DFT results

formula, space group, system, measured, theory, remark, result
TiMnIrPd, "P42/mmc, No. 131", -, -, PET-OMat-S (machine-learned potential), -, B0 151 GPa
LiMgIr4Sn4, "Pmm2, No. 25", -0.75% biaxial strain in the (001) plane, -, r²SCAN, doubtful, elastic strain energy 1.196 meV per atom
Fe2CoNi3, "P2/m, No. 10", -, -, HSE, -, net spin moment 1.7 μB/atom
MoCo4Ga3, "P4/mmm, No. 123", -, -, GGA-PBEsol, -, E_form -0.3 eV per atom
B-type Sc2O3, C2/m, -, Sc2O3 (Ia-3): band gap 6.0 eV (approximate), GGA-PBEsol, -, computed direct band gap 3.797 eV
Na2TiN2, P-3m1, on the lattice of Cu2TiN2, -, PET-MAD-S 1.6 (machine-learned potential), doubtful: the result may have an error that comes from the set-up or the analysis, B0 95 GPa
Sr4Ir4Ga2SiGe, I4mm, -, -, r²SCAN, -, V/N 23 Å3/atom
PbSi5, Fmm2, at 0.5 GPa, -, r²SCAN, -, V/N 24 Å3/atom
BaReF6, "R-3, No. 148", -, -, GGA-PBEsol, -, computed band-gap energy 1.6 eV
Tl3Ga5C6, "Pm, No. 6", -, -, r²SCAN, -, E_form 1.0 eV per atom
ZrTiN2, C2, "-4.5% biaxial strain in the (010) plane, other dimensions held", -, PET-MAD-S 1.6 (machine-learned potential), -, elastic strain energy 84.69 meV per atom; mean in-plane normal stress in the tension-positive convention -30.90 GPa
BaBiF6, "C2/m, No. 12", -, -, r2SCAN+D3(BJ), -, mean Ba-site bond distance (CN = 6) 2.781 Å
NdIrP, "I41md, No. 109", -, -, GGA-PBEsol, -, density of electronic states g(E) within roughly 0.2 eV on either side of the Fermi level 2.054 states/eV per atom; spin polarization near the Fermi level 72.81 %; maximum local spin moment 2.942 μB
Ba2IrCuO6, "I4/m, No. 87", +2% biaxial strain in the (100) plane, -, MACE-MPA-0 (machine-learned potential), -, V/N 14 Å3/atom
RhMnNi2Se8, "C2/m, No. 12", at 2 GPa, -, PBEsol+DMFT, not the ground state, computed band-gap energy 0.0 eV
TaCr4Al3, "P4/mmm, No. 123", -, -, r²SCAN, -, density of electronic states g(E) within roughly 0.2 eV on either side of the Fermi level 0.372 states/eV per atom; spin polarization near the Fermi level -58.03 %; Voigt–Reuss–Hill shear modulus 101.1 GPa; Young's modulus (Voigt–Reuss–Hill average) 243.6 GPa; stiffness matrix element C11 232.3 GPa; stiffness matrix element C12 93.18 GPa
KSrGeO3F, "P-6m2, No. 187", -, -, r²SCAN, -, V/N 19 Å3/atom
Pb5SnS5Te, "P3m1, No. 156", -, -, LDA, -, density of electronic states g(E) within roughly 0.4 eV on either side of the Fermi level 0.071 states/eV per atom
RuAsSe, P21, +1% biaxial strain in the (001) plane, -, B3LYP, -, computed direct band gap 2.354 eV
CuZrP2, "P4/nmm, No. 129", -, -, GGA-PBEsol, -, V/N 15 Å3/atom
C7H6N4O, "P-1, No. 2", -, -, LDA, -, hole conductivity effective mass (directional harmonic mean) 4.239 m_0
Ba2Cu4Sn3Bi, "P-4m2, No. 115", +2% biaxial strain in the (100) plane, -, PET-MAD-S 1.6 (machine-learned potential), -, elastic strain energy 5.494 meV per atom; mean in-plane normal stress in the tension-positive convention 1.790 GPa
Ti2TaRh, "Ama2, No. 40", -, -, HSE, -, density of electronic states g(E) within roughly 0.2 eV on either side of the Fermi level 0.629 states/eV per atom
SrLu2HfO6, "R-3, No. 148", -, -, LAK, -, hole conductivity effective mass (directional harmonic mean) 3.302 m_0